Computed values

compound & symmetry & system & functional & remark & result \\
\hline
CaSi$_{7}$P$_{10}$ & P1 & - & r²SCAN & - & computed least direct gap 1.33 eV \\
Rh$_{3}$B & Cmcm & - & r²SCAN & - & energy of formation -0.2 eV per atom \\
In$_{2}$SrSe$_{4}$ & Fddd & - & r2SCAN+rVV10 & - & energy of formation -1.2 eV per atom \\
GeSiTe$_{3}$ & R-3 & neutral Ge vacancy & r2SCAN+rVV10 & - & change of the net moment by a vacancy 0.00 μB \\
MgRb$_{2}$O$_{2}$ & Ibam & - & r2SCAN+rVV10 & - & net moment 0.0 μB per atom \\
magnesium zirconate & R3c & - & r²SCAN & - & energy of formation -3.4 eV per atom \\
MgBeTe2 & I-42d & (100) surface & r²SCAN & - & surface energy 0.5 J/m² \\
BeGd$_{2}$Si$_{3}$(111) slab & Fmmm & - & r²SCAN & on (111), next to Gd & barrier to splitting adsorbed H2 in r2SCAN 0.28 eV; barrier to splitting gaseous H2 in r2SCAN 0.094 eV; transition-state energy for splitting H2 in r2SCAN 0.09 eV \\
BiPdS & P213 & - & r²SCAN & - & net moment 0.0 μB per atom \\
TaZrN$_{3}$ & Pnma & - & the RPA on the rivals' mixture (on r2SCAN's orbitals) & - & energy above the rivals' mixture by the RPA 17 meV per atom \\
HgAg$_{2}$GeTeSe$_{3}$ & Cm & Ag self-interstitial & a hydrogen-like model (on r2SCAN+rVV10's band mass) & a hydrogen-like estimate & defect's donor level, below the conduction-band bottom 0.01 eV; defect's deepest level, from the nearer band edge 0.01 eV \\
barium tetragermanate & P321 & Ni replacing Ge & the study of a defect (r2SCAN, against HSE06's band edges) & - & defect's formation energy in mid-gap, under the growth that favours it 1.04 eV \\
Sm2CuAs3O & Pnma & - & r²SCAN & - & shear modulus 46 GPa; Young's modulus 118 GPa \\
FeY$_{6}$Sb$_{2}$(0001) slab & P-62m & - & r²SCAN & - & surface energy 1.1 J/m² \\
In2SnSe & I-42d & (110) surface & r2SCAN+rVV10 & - & surface energy 0.5 J/m² \\
Al$_{2}$GaAs$_{3}$ & Cc & neutral Ga vacancy, Ga-rich & r²SCAN & - & defect formation energy 4.2 eV \\